According to LDA, Cu_i^0 in Pb4SnS5 (lead tin sulfide) (C2/m, No. 12) (supercell size: 30 atoms, reference: pure elements) (remark: doubtful: it includes the strain energy of another functional's geometry) has an E_form of 1.06 eV.
According to r2SCAN, the (010) surface of As1 Cs1 H1 (C2/m, No. 12) (film thickness 14.1 Å) has an electron affinity (EA) of 1.99 eV.
According to PBEsol+D3(BJ), Bi_Si in Ba1 O8 Si2 Te1 (C2/m, No. 12) (1-in-6 replacement) (remark: doubtful: differences from other cells or methods may come from unequal k-meshes, smearings or other settings) has a largest on-site spin moment of 0.330 Bohr magnetons.
At the M05-2X level, a vanadium-for-Zr substitution in MgZrF6 (magnesium zirconium fluoride) (Fm-3m, No. 225) (1-in-4 replacement) shows a net magnetic moment of the simulation cell (spin only) of 1 Bohr magnetons and a largest on-site spin moment of 1.031 Bohr magnetons.
At the PBEsol level, the (100) surface of AuIn8 (I4/mmm) (14.7 Å film) (remark: doubtful: the cells may differ in a second way, such as a distortion that only some of them made, so their differences needn't come from the stated change) shows a surface energy of 0.49 J m⁻².
At the r2SCAN level, CoPt2Ni9 intermetallic (P-3m1, No. 164) shows a calculated density of 11.71 g/cm^3, an average nearest-neighbor distance ⟨d_NN⟩ of 2.506 Å, a unit-cell edge length a of 5.075 Å, a c-axis length of 6.216 Å, an avg. distance from Pt to its 12 NNs of 2.548 Å and an avg. distance from Co to its 12 NNs of 2.518 Å.
At the r2SCAN+SOC level, Au2 Ge1 Sb1 (Pmmn, No. 59) shows an average DOS within approximately ±0.2 eV of the Fermi level of 0.389 states/eV per atom.
According to HSEsol, the (010) surface of Ru2CoNiGe4 (ruthenium cobalt nickel germanide) (Cm, No. 8) (film thickness 5.6 Å) has a calculated bandgap energy of 0.00 eV.
According to HISS, the (11-20) surface of PtNi2Cu3 intermetallic (P-6m2, No. 187) (film thickness 7.7 Å) (remark: doubtful) has a WF of 4.47 eV.
At the PBEsol level, NdO2 (neodymium oxide) (C2/m, No. 12) shows a volume of 13.9 Å³ per atom.
At the GAM level, the (100) surface of Sc4 Si1 Te3 (I4/mmm, No. 139) (film thickness 8.5 Å) shows an average DOS within approximately ±0.2 eV of the Fermi level of 0.502 states/eV per atom.
At the HISS level, the (11-20) surface of YAgS2 (yttrium silver sulfide) (P3m1, No. 156) (film thickness 6.0 Å) shows an electron affinity (EA) of 2.42 eV.
At the r2SCAN-L level, Cd5 S2 Se4 Zn1 (P31m, No. 157) (remark: doubtful: it includes the strain energy of another functional's geometry) shows a ΔE_f of -0.75 eV per atom.
According to r2SCAN, Y_Rh^0 in Y2Rh3Au intermetallic (R-3m, No. 166) (supercell size: 24 atoms) has a mean outward NN displacement Δr around the defect of 0.016 Å and a largest host-atom relaxation distance of 0.178 Å.
At the PBEsol level, Ga_Fe in hcp Fe (1-in-36 replacement) (remark: doubtful: it relaxed to a cell whose proportions differ from the given one's by over 8%) shows a substitution energy E_sub of 0.02 eV.
At the GFN1-xTB (tight binding) level, In4GaScN6 (indium gallium scandium nitride) (Pmm2, No. 25) shows an excess enthalpy over a mechanical mixture of Pmm2 Ga5ScN6 and Pmm2 In5ScN6 of -139.2 meV atom⁻¹.